clean Ru(0001), N atom (bonded to 2 C and Mo) of intact adsorbed Mo(NMe2)4, coverage 0.99 per nm²; r2SCAN ΔSCF on r2SCAN+rVV10 geometries (remark: not checked against measurements); initial-state part of the N 1s shift (relative to N bonded to 2 C and Mo in gaseous Mo(NMe2)4, after adding the adsorbate-free surface's work function) 1.73 eV
ordered Hf<sub>0.5</sub>Zr<sub>0.5</sub>O<sub>2</sub> (Pc), substitutional W impurity at the Hf site, net spin 1 μB at charge -5 and 0 μB at charge -6; HSE06 (remark: one charge is never the lowest (negative U); the same atoms are lower as another defect; a lower electronic state was found; an unsure charge correction; such energies were too low in their lab check); vertical photoionization energy (electron release from charge -6) 1.18 eV